{"compound": "amorphous SiO2 with 4.1 OH per nm²", "system": "band of the O-H stretch of weakly hydrogen-bonded OH bonded to Hf and Si (one mode per cell) at the reacting site before the step O-H* + (O)2HfCl2* → (O)3HfCl* + HCl (earlier: HfCl4 binds at O-H and loses Cl as HCl, then the grafted group loses Cl as HCl to another O-H), 1.5 nm² cell", "method": "r²SCAN+rVV10", "remark": "one small patch, and a learned potential made the glass", "mean length of the stretching bonds [Å]": 0.971, "Cartesian force constant between the bond's two atoms (along the bond) [eV/Å²]": 45.1, "hydrogen-bond length from H to Cl [Å]": 2.37}